First-principles data

crystal & case & theory & remark & result \\
\hline
2.4 O per nm² adsorbed on fully Cl-capped Ge(111) (one Cl on every topmost Ge) & reaction 1/2 O2(g) → O(surface), lateral cell area of 1.25 nm² & HSE06//r2SCAN+rVV10 & r2SCAN+rVV10 missed its lab check on metals; a rebuilt layer, which a real surface needn't reach & average ΔE of reaction over the coverage range from zero to the present coverage -1.71 eV; avg. reaction energy, initial coverage 1.6 nm⁻², final coverage as stated -1.83 eV \\
O/Ir(100) with 13.6 O atoms nm⁻² adsorbed on the originally clean surface & reaction H2O(g) → O(surface) + H2(g), lateral cell area of 1.18 nm² & RPBE//r2SCAN+rVV10 & r2SCAN+rVV10 missed its lab check & average ΔE of reaction over the coverage range from zero to the present coverage 1.09 eV \\